[HSE06 hybrid DFT] Y3SbTe2Cl2 (Cmmm, no. 65): calculated bandgap = 0.87 eV
[HSE06 hybrid DFT] osmium tetroxide (C2/c, no. 15): calculated bandgap = 4.74 eV
[HSE06 hybrid DFT] NaBeN (Cmce, no. 64): calculated bandgap = 2.49 eV
[r2SCANh] rhombohedral barium bismuthate: calculated bandgap = 0.97 eV
[HSEsol] Rb2AuSb (Cmcm): calculated bandgap = 1.57 eV
[r2SCAN+rVV10] MnNi2P (Cmcm, no. 63): calculated bandgap = 0.00 eV
[DFT (PBE)] Rh3CuGa2 (P-3m1): calculated bandgap = 0.00 eV
[HSE06 hybrid DFT] FeSbTe (P21/c, no. 14): calculated bandgap = 0.76 eV